Computed values

formula & space group & functional & remark & highest optical phonon frequency at Γ [cm⁻¹] \\
\hline
BaAu$_2$SnSe$_4$ & I222, No. 23 & PET-MAD-S 1.6 (machine-learned potential) & without LO-TO splitting & 224 \\
V$_2$In$_2$N & R-3m, No. 166 & GGA-PBEsol & doubtful: the cell may not be fully relaxed; without LO-TO splitting & 605 \\